Within r²SCAN-D4/SMD//B3LYP-D4, the aqueous cleavage of the Si-H bond of SiH(SiH3)F-H (a cluster model of silicon) by OH⁻ (3 further explicit waters, etchant at 1 mol/L, associative path) (remark: this method missed its lab check; the change with temperature is unreliable; another path, with a much lower barrier, may be taken instead; rough, as its top isn't a saddle) is found to have a log10 of the Eyring rate constant per bond (s⁻¹) at 80 °C and 1 M etchant of 7.4. Within ωB97M-V/C-PCM//B3LYP-D4, hydrolytic cleavage of the tin–oxygen bond of the SnO model compound Sn(OH)-OSnOH by H3O⁺ in aqueous acid (3 further explicit waters, etchant at 1 mol/L, hydrolysis) (remark: this method missed its lab check; the change with temperature is unreliable; rough, as its top isn't a saddle; the metal has fewer neighbors than in many solids, so may react far more easily than its film; the metal may hold too few waters; ωB97M-V's barriers on metals are below measured ones; forms with a further bridge, which can be much lower, were left out) is found to have a log10 of the Eyring rate constant per bond (s⁻¹) at 80 °C and 1 M etchant of 7.0 and a log10 of the Eyring rate constant per bond (s⁻¹) at 160 °C and 1 M etchant of 8.1. Within ωB97M-V/C-PCM//B3LYP-D4, Si-O bond breaking by H3PO4(aq) plus H3O⁺(aq) in SiO2 modeled as a SiF3-OSiH3 cluster (3 further explicit waters, etchant at 1 mol/L, its parts already together, associative path) (remark: this method missed its lab check; the change with temperature is unreliable; rough, as its top isn't a saddle) is found to have a log10 of the per-bond transition state theory rate in s⁻¹ at 80 °C with 1 M preformed etchant complex of -0.1 and a log10 of the per-bond transition state theory rate in s⁻¹ at 160 °C with 1 M preformed etchant complex of 0.5. Within LC-ωPBE-D3(BJ)/SMD//B3LYP-D4, the Si–H bond-breaking reaction of the model silicon cluster Si(SiH3)3-H with water in the aqueous phase (1 further explicit water, in pure water, direct path with no adduct) (remark: this method missed its lab check; the change with temperature is unreliable) is found to have a per-bond log10 TST rate (rate in s⁻¹) in water alone at T = 80 °C of -15.1 and a per-bond log10 TST rate (rate in s⁻¹) in water alone at T = 160 °C of -11.3. the aqueous cleavage of the Si-H bond of Si(SiH3)2(OH)-H (a cluster model of silicon) by HF with H3O⁺ (3 further explicit waters, etchant at 1 mol/L, its parts already together, associative path) was studied in ωB97M-V/C-PCM//B3LYP-D4 (remark: this method missed its lab check; the change with temperature is unreliable), where its log10 of the per-bond transition state theory rate in s⁻¹ at 80 °C with 1 M preformed etchant complex equals 1.2. hydrolytic cleavage of the zinc–sulfur bond of the ZnS model compound Zn(OH)(H2O)2-SH by H2O in an aqueous medium (3 further explicit waters, in pure water, hydrolysis) was studied in PBE0-D3(BJ)/SMD//B3LYP-D4 (remark: this method missed its lab check; the change with temperature is unreliable; the metal has fewer neighbors than in many solids, so may react far more easily than its film; the metal may hold too few waters; ωB97M-V's barriers on metals are below measured ones), where its per-bond log10 TST rate (rate in s⁻¹) in water alone at T = 80 °C equals 2.8 and its per-bond log10 TST rate (rate in s⁻¹) in water alone at T = 160 °C equals 4.1. Within LC-ωPBE-D3(BJ)/SMD//B3LYP-D4, the aqueous cleavage of the Si-C bond of Si(OH)2F-CH2SiH3 (a cluster model of SiC or SiCO) by OH⁻ with N(CH3)4⁺ (3 further explicit waters, etchant at 1 mol/L, its parts already together, associative path) (remark: this method missed its lab check; the change with temperature is unreliable) is found to have a log10 of the per-bond transition state theory rate in s⁻¹ at 80 °C with 1 M preformed etchant complex of -6.2. Within ωB97M-V/C-PCM//B3LYP-D4, the SiH2(OH)-SiH3 silicon model cluster with its Si-Si bond oxidized by H2O2 + F⁻ in aqueous solution (3 further explicit waters, etchant at 1 mol/L, its parts already together, multistep oxidation) (remark: this method missed its lab check; the change with temperature is unreliable) is found to have a log10 of the per-bond transition state theory rate in s⁻¹ at 80 °C with 1 M preformed etchant complex of 3.7. Within r²SCAN-D4/SMD//B3LYP-D4, the aqueous cleavage of the Si-Si bond of Si(OH)-Si at a corner of a ten-atom cage cut from silicon and capped with H, as on a (111) face (a cluster model of silicon) by water (helped by H3PO4) (3 further explicit waters, etchant at 1 mol/L, associative path) (remark: this method missed its lab check; the change with temperature is unreliable) is found to have a log10 of the Eyring rate constant per bond (s⁻¹) at 80 °C and 1 M etchant of -2.7 and a log10 of the Eyring rate constant per bond (s⁻¹) at 160 °C and 1 M etchant of -1.7. the aqueous cleavage of the Hf-O bond of Hf(OH)F2-OHf(OH)3 (a cluster model of HfO2) by water (3 further explicit waters, in pure water, hydrolysis) was studied in PBE0-D3(BJ)/SMD//B3LYP-D4 (remark: this method missed its lab check; the change with temperature is unreliable; the metal has fewer neighbors than in many solids, so may react far more easily than its film; the metal may hold too few waters; ωB97M-V's barriers on metals are below measured ones; forms with a further bridge, which can be much lower, were left out), where its per-bond log10 TST rate (rate in s⁻¹) in water alone at T = 80 °C equals 4.6 and its per-bond log10 TST rate (rate in s⁻¹) in water alone at T = 160 °C equals 6.0. the aqueous cleavage of the Ge-O bond of GeH2(GeH3)-OH (a cluster model of germanium) by water (3 further explicit waters, in pure water, associative path) was studied in ωB97M-V/C-PCM//B3LYP-D4 (remark: this method missed its lab check; the change with temperature is unreliable), where its per-bond log10 TST rate (rate in s⁻¹) in water alone at T = 80 °C equals -4.4 and its per-bond log10 TST rate (rate in s⁻¹) in water alone at T = 160 °C equals -2.7. Within DLPNO-CCSD(T)/CBS//B3LYP-D4 plus ωB97M-V/SMD solvation, the aqueous cleavage of the Si-F bond of Si(OH)3-F by acid hydrolysis with H3O⁺ (4 further explicit waters, etchant at 1 mol/L, associative path) (remark: this method missed its lab check; the change with temperature is unreliable; probably too high, as the hydronium must stay beside the bond) is found to have a log10 of the Eyring rate constant per bond (s⁻¹) at 80 °C and 1 M etchant of -4.4 and a log10 of the Eyring rate constant per bond (s⁻¹) at 160 °C and 1 M etchant of -3.2.